Computed values

[HSE06 + spin-orbit coupling] In₀.₈₇₅Al₀.₁₂₅As₀.₆₈₇₅P₀.₃₁₂₅/InAs₀.₃₇₅P₀.₆₂₅ on a (001) InP substrate: conduction band offset Ec(second layer) − Ec(first layer) = -0.0255 eV, valence band offset Ev(first layer) − Ev(second layer) = 0.0871 eV, calculated band gap of the first layer = 0.894 eV, calculated band gap of the second layer = 0.956 eV
[r²SCAN+rVV10] Ti₂GaN (0001) [P6₃/mmc] on a Cu₃Au (111) [Pm-3m] substrate: work of separation = 4.17 J/m^2, shortest nearest-neighbor distance across the interface = 2.51 Å, junction contact potential = -0.112 eV
[r²SCAN+rVV10] Zn₂V₂O₇ (110) [C2/m] on a GdTaO₄ (010) [P2/c] substrate: work of separation = 1.85 J/m^2, shortest nearest-neighbor distance across the interface = 2.01 Å, interface dipole barrier = -0.0291 eV
[r²SCAN+rVV10] Ti₃SiC₂ (0001) [P6₃/mmc] on a MgGeAs₂ (100) [I-42d] substrate: shortest nearest-neighbor distance across the interface = 2.44 Å, interface dipole barrier = 0.847 eV